DFT results

At the r²SCAN+rVV10 level, the short-circuited Pt/PbTiO₃/Pt heterostructure (tetragonal P4mm film, all layers (001)-oriented) (9 cation planes thick, ending in TiO2, fcc Pt strained to fit the film, abrupt single-domain model, at the interface that the polarization points toward) (remark: not checked against measurements) shows a number of contacts per unit area between film O and electrode Pt atoms of 13.3 per nm², a d_min(O_film–Pt_electrode) of 2.37 angstrom, an average O(film)–Pt(electrode) bond length of 2.37 angstrom, a number of contacts per unit area between film Ti and electrode Pt atoms of 26.6 per nm², a d_min(Ti_film–Pt_electrode) of 2.81 angstrom and an average Ti(film)–Pt(electrode) bond length of 2.81 angstrom.